pyrite-type CdSe2
functional: DFT (PBE)
formation enthalpy: -0.33 eV atom⁻¹

TaGaC2 (P6_3mc)
functional: RPBE
remark: doubtful: it includes the strain energy of another functional's geometry
formation enthalpy: 0.24 eV atom⁻¹

ZnCdSSe (P3m1)
functional: MACE-MPA-0 (machine-learned potential)
formation enthalpy: -0.69 eV atom⁻¹

ordered Hf0.25Zr0.75O2 (P-42m)
functional: DFT-LDA
remark: doubtful: it includes the strain energy of another functional's geometry
formation enthalpy: -3.87 eV atom⁻¹